Q: What does LAK give for RbKH2In2B2P4O18 (P1) (remark: doubtful: it includes the strain energy of another functional's geometry)?
A: The energy of mixing from KHInBP2O9 and RbHInBP2O9 in the P-1 structure is 0.816 meV/atom.